Simulation summary

[PET-OMAD-S+D3(BJ) (machine-learned potential)] As2 Sb6 Sc3 Y5 (R-3m, no. 166): ΔEf = -1.20 eV atom⁻¹
[N12-SX] C13H6Cl2N3O2 (P21/c), -4.5% biaxial strain in the (001) plane, other dimensions held: calculated smallest valence-to-conduction band gap at the same k-point = 1.238 eV
[r2SCAN+D3(BJ)] C3H5N3O8 (Cmc21), at 2 GPa (remark: without LO-TO splitting): highest optical phonon frequency at Γ = 3210 cm-1
[MACE-MPA-0 (machine-learned potential)] MgLaNi2Ga2 (P-3m1): V/N = 18.3 Å³ per atom
[r2SCANh] SrHfF6 (R-3): calculated smallest valence-to-conduction band gap at the same k-point = 9.069 eV
[SOGGA11] Cu1 Mn1 Na1 Se2 (Cm, no. 8) (remark: doubtful: it includes the strain energy of another functional's geometry): ΔEf = -0.65 eV atom⁻¹
[DFT-LDA] Ag1 Ni1 Pt2 Si4 (Pm, no. 6): density of states within about 0.2 eV of the Fermi energy = 0.325 states/eV per atom
[r2SCAN meta-GGA] Al3 As3 In4 P4 (R3m, no. 160), at 1 GPa: a-axis lattice constant = 4.084 Å, c-axis lattice parameter = 70.13 Å, calculated density = 4.371 g/cc, average nearest-neighbor distance = 2.449 Å, shortest In–neighbor distance in the first coordination shell = 2.522 Å, longest In–neighbour distance in the first coordination sphere = 2.632 Å